When the Ca 2p3/2 core level of BaCa2Al9 (R-3m, No. 166) is calculated with HSE, the EB referred to the Fermi level is 344.73 eV.

When SrZrGeO5 (C2/c) is calculated with r²SCAN, the εs is 18.5.

We ran r²SCAN and r²SCAN+rVV10 on Ba2Sr2BiSbO (I4mm, No. 107) (remark: signs depend on the cell's orientation) and found that its Pockels tensor component r13 (electronic part) is -0.03 pm/V, its Pockels tensor component r33 (electronic part) is -0.77 pm/V and its Pockels tensor component r51 (electronic part) is -0.03 pm/V.

When Ca2Pt3Al9 (Cmcm) is calculated with r²SCAN, the mean vibrational wavenumber of the Ca sublattice is 207 cm⁻¹, the mean vibrational wavenumber of the Pt sublattice is 112 cm⁻¹ and the mean vibrational wavenumber of the Al sublattice is 277 cm⁻¹.

We ran r²SCAN + spin-orbit coupling on electrons in BaBAsO5 (P3121) and found that its S (900 K, doping 1e+18 cm⁻³) is -559 uV/K, its S (900 K, doping 1e+19 cm⁻³) is -362 uV/K and its S (900 K, doping 1e+20 cm⁻³) is -177 uV/K.

We ran r²SCAN on CrFeP (Pnma) and found that its average on-site harmonic force constant for chromium is 161 N/m, its average on-site harmonic force constant for iron is 292 N/m and its average on-site harmonic force constant for phosphorus is 269 N/m.

We ran r²SCAN+rVV10 on Ag2VF8 (C2/m, No. 12) (remark: has imaginary modes; may be too low, without LO-TO splitting) and found that its maximum phonon frequency is 690 cm⁻¹.

We ran r²SCAN and HSE06 on GaMoSbO6 (P4_2nm, No. 102) and found that its optical permittivity ε_opt is 4.82, its ε_ion is 10.2, its refr. index is 2.20, its linear birefringence is 0.152, its below-gap reflectance is 0.140 and its electronic contribution to the polarizability is 13.3 Å³ per formula unit.

We ran r²SCAN on AgMg2InS4 (I-42m) and found that its vibrational free energy at 50 K is 38 meV per atom, its vibrational free energy at 100 K is 34 meV per atom, its vibrational free energy at 200 K is 16 meV per atom, its vibrational free energy at 298 K is -11 meV per atom, its vibrational free energy at 600 K is -138 meV per atom and its vibrational free energy at 1000 K is -364 meV per atom.

When K7TaAs4 (Pmn21) is calculated with r²SCAN+rVV10 and r²SCAN, the k²_max (thickness-shear mode) is 3.8 %, the thin-film piezo coefficient e31f (max.) is 0.26 C/m² and the maximum harvesting FOM (e31,f)²/(ε_0ε_r) is 0.7 GPa.

We ran HSE06 + spin-orbit coupling on conduction electrons in FeSi-type PdAl and found that its S (900 K, doping 1e+18 cm⁻³) is 33 uV/K, its S (900 K, doping 1e+19 cm⁻³) is 33 uV/K, its S (900 K, doping 1e+20 cm⁻³) is 33 uV/K and its S (900 K, doping 1e+21 cm⁻³) is 28 uV/K.

We ran r²SCAN on AgGaSiS4 (I-4, No. 82) and found that its frequency of the highest polar LO mode is 552 cm⁻¹.